When a Ga atom (bonded to 4 O; 3.80 Å from the defect) at an O vacancy (charge 0; the missing O was bonded to 3 In and 1 Ga; nearest metals In at 1.5 Å, In at 2.1 Å, Ga at 2.5 Å, In at 2.8 Å and Ga at 3.5 Å) in amorphous InGaZnO4 is calculated with LAK on r2SCAN geometries (remark: such values missed their lab check; a learned potential made the glass), the ⁷¹Ga quadrupole coupling constant (C_Q) is 10.4 MHz.
We ran DFT (PBEsol) on the (20-23) twin boundary in WC-type TaN (remark: not checked against measurements; a lower structure may exist; the cut leaves faces that lie above the crystal's plain ones) and found that its interfacial work of separation is 4.58 J m-2.